Relaxed structures from a DFT study of a Ge dangling bond (backed by two Ge and one O) near the interface of Al2O3 on Ge(001)

They can include metastable forms and reference structures, such as a clean host or a free molecule. Learned potentials proposed many of the starting structures, and made any amorphous part.

A reaction's end (Al52Ge96H4O90), relaxed in HSE06:
242
Lattice="11.3521 0 0 0 11.3521 0 0.9681 0.4424 29.8057" pbc="T T T"
O 8.533 8.737 0.079
Ge 5.011 10.562 0.446
Ge 2.056 1.955 0.528
Ge 4.388 4.231 0.489
Ge 7.465 1.422 0.682
Ge 10.599 4.881 0.748
Ge 1.078 6.547 0.817
Ge 7.467 7.448 0.828
Ge 9.879 9.707 0.867
Ge 3.347 0.318 1.901
Ge 5.972 2.939 1.918
Ge 0.306 3.039 1.933
Ge 3.078 5.744 1.964
Ge 5.841 8.799 1.991
Ge 8.847 5.859 2.106
Ge 0.241 8.479 2.074
Ge 8.777 0.072 2.181
Ge 1.754 10.127 3.225
Ge 4.471 7.259 3.342
Ge 10.286 1.559 3.392
Ge 7.337 4.413 3.371
Ge 4.633 1.602 3.501
Ge 1.762 4.314 3.473
Ge 7.341 10.011 3.544
Ge 10.19 7.238 3.621
Ge 0.364 0.139 4.783
Ge 8.8 2.982 4.784
Ge 5.937 5.857 4.787
Ge 3.083 8.69 4.766
Ge 5.983 0.141 4.909
Ge 3.164 2.951 4.91
Ge 0.314 5.755 4.871
Ge 8.775 8.654 4.972
Ge 1.696 7.251 6.239
Ge 4.519 10.064 6.242
Ge 1.736 1.526 6.29
Ge 7.414 1.574 6.276
Ge 4.56 4.432 6.261
Ge 10.217 4.368 6.257
Ge 7.354 7.203 6.305
Ge 10.252 10.112 6.254
Ge 8.839 0.165 7.688
Ge 0.284 2.961 7.67
Ge 5.974 2.997 7.677
Ge 3.127 5.84 7.663
Ge 8.807 5.782 7.688
Ge 0.267 8.648 7.67
Ge 5.944 8.666 7.666
Ge 3.143 11.462 7.702
Ge 4.561 1.558 9.113
Ge 10.234 1.576 9.116
Ge 1.703 4.401 9.087
Ge 7.402 4.376 9.113
Ge 10.21 7.22 9.121
Ge 4.543 7.255 9.069
Ge 1.688 10.06 9.076
Ge 7.385 10.083 9.084
Ge 6.015 0.168 10.545
Ge 3.09 2.949 10.519
Ge 8.805 2.96 10.543
Ge 5.974 5.841 10.452
Ge 11.654 5.808 10.549
Ge 3.1 8.641 10.459
Ge 8.773 8.652 10.524
Ge 11.66 11.503 10.486
Ge 4.557 4.419 11.823
Ge 4.489 10.084 11.84
Ge 7.341 7.216 11.947
Ge 1.752 7.258 11.946
Ge 10.242 10.096 11.87
Ge 1.667 1.53 11.995
Ge 7.455 1.545 12.04
Ge 10.238 4.344 11.959
Ge 5.953 3.077 13.286
Ge 3.151 5.752 13.301
Ge 8.831 5.811 13.318
Ge 5.804 8.636 13.271
Ge 11.675 8.744 13.278
Ge 3.133 11.448 13.364
Ge 11.554 2.873 13.467
Ge 8.997 11.484 13.451
Ge 7.186 10.211 14.503
Ge 10.352 7.22 14.598
Ge 4.55 1.619 14.668
Ge 1.645 4.423 14.706
Ge 7.465 4.351 14.776
Ge 4.455 7.214 14.795
Ge 1.652 10.139 14.863
Ge 10.147 1.6 15.173
H 9.529 8.207 15.439
Ge 6.356 0.667 15.885
Ge 6.277 6.074 16.014
Ge 3.006 2.875 16.062
Ge 11.52 5.748 16.14
Ge 2.702 8.341 16.158
Ge 7.981 2.5 16.358
Ge 7.562 9.023 16.524
Ge 0.605 0.393 16.555
O 7.539 7.209 16.689
O 1.524 7.072 16.814
O 1.764 1.877 17.082
H 5.918 11.522 17.255
O 6.389 3.144 17.383
O 3.369 9.189 17.513
O 8.79 9.728 17.503
O 3.564 3.531 17.632
O 5.788 5.833 17.749
O 6.199 8.969 17.79
O 11.74 10.881 18.045
O 8.712 2.314 18.058
Al 5.243 4.189 18.387
Al 0.958 6.688 18.527
Al 1.853 3.11 18.575
Al 6.57 7.297 18.589
Al 4.634 9.151 18.633
O 1.67 5.04 18.839
Al 7.06 2.394 18.96
O 11.431 2.992 19.013
O 5.807 1.237 19.186
Al 8.596 9.414 19.198
O 1.29 8.201 19.259
O 10.734 6.156 19.371
O 8.098 7.69 19.418
Al 11.832 9.716 19.376
Al 9.868 2.192 19.545
O 5.098 7.753 19.601
O 6.61 3.918 19.745
O 4.375 4.761 19.819
O 10.195 9.108 19.887
O 4.467 10.379 19.899
Al 11.233 4.531 20.032
O 7.677 10.6 20.092
O 2.516 2.982 20.228
Al 6.014 11.293 20.231
O 8.104 1.859 20.348
Al 2.721 4.902 20.338
Al 9.866 7.371 20.384
O 10.243 0.656 20.573
O 9.777 3.706 20.68
O 1.398 10.678 20.689
Al 5.627 4.412 21.132
O 2.998 6.542 21.119
Al 3.132 10.473 21.099
O 1.084 4.934 21.297
Al 4.549 7.496 21.293
Al 8.504 0.325 21.396
Al 11.622 0.409 21.647
Al 8.398 3.115 21.592
O 5.689 6.122 21.66
O 8.794 6.958 21.819
O 11.183 7.333 21.762
Al 2.729 2.373 21.876
Al 1.423 6.577 21.936
O 3.482 0.644 22.012
O 3.54 8.989 22.01
O 6.282 11.534 21.994
O 4.575 3.298 22.07
O 6.256 8.489 22.14
O 0.981 1.857 22.324
O 7.271 4.215 22.34
Al 7.092 6.958 22.29
O 8.798 1.68 22.584
O 8.501 10.327 22.694
Al 4.928 0.599 23.072
Al 10.041 7.074 23.084
Al 6.772 9.839 23.142
O 11.287 10.859 23.153
O 2.583 3.223 23.5
O 1.729 6.671 23.6
Al 4.303 3.448 23.815
Al 3.869 9.059 23.772
O 5.128 10.371 23.864
O 7.414 6.426 23.957
Al 9.775 10.235 23.982
Al 0.905 2.67 24.054
Al 7.117 4.57 24.102
O 10.389 5.765 24.25
O 9.999 8.438 24.186
O 4.836 1.819 24.322
Al 8.868 1.83 24.299
O 10.304 2.877 24.428
O 4.446 7.583 24.384
O 5.308 4.765 24.525
O 7.371 2.753 24.567
O 2.601 10.008 24.643
Al 1.056 10.897 24.566
Al 12.136 5.903 24.737
O 7.138 9.098 24.854
O 9.035 11.554 24.989
O 1.323 1.216 25.057
O 0.88 4.217 25.185
Al 9.94 4.376 25.397
Al 4.899 6.328 25.445
Al 7.644 7.446 25.386
O 11.217 10.051 25.579
O 8.162 4.694 25.671
Al 10.717 8.239 25.946
Al 5.181 1.454 26.065
O 12.022 6.971 26.144
O 6.586 11.714 26.179
Al 7.31 3.222 26.321
Al 6.425 9.96 26.287
O 9.046 7.622 26.42
Al 3.246 10.137 26.374
O 3.723 0.571 26.467
O 6.339 6.864 26.475
O 2.761 3.086 26.681
O 3.764 5.864 26.721
Al 8.403 11.658 26.723
Al 2.123 1.429 26.767
O 5.676 2.954 26.825
O 8.53 2.127 26.876
Al 0.911 3.822 26.961
O 2.76 8.497 26.967
O 4.878 9.592 26.953
O 10.453 4.039 27.051
O 1.692 10.96 27.223
Al 2.143 6.827 27.275
O 7.921 9.949 27.327
Al 11.264 10.56 27.437
O 11.932 2.151 27.486
Al 3.443 4.348 27.632
O 9.983 11.727 27.576
O 10.709 8.897 27.652
Al 10.139 2.259 27.762
O 1.764 5.083 27.866
Al 8.982 8.653 27.952
Al 6.391 6.815 28.285
Al 3.876 8.603 28.438
O 6.231 5.188 28.889
O 7.996 7.455 28.908
H 5.541 10.505 28.901
O 2.59 1.353 29.004
O 2.547 7.314 28.977
Al 2.13 11.032 28.994
O 5.246 7.786 29.064
H 10.987 5.041 29.18
O 11.768 10.776 29.297
O 9.579 2.585 29.412
O 3.947 3.768 29.378
O 3.293 9.915 29.447
O 7.297 0.744 29.696
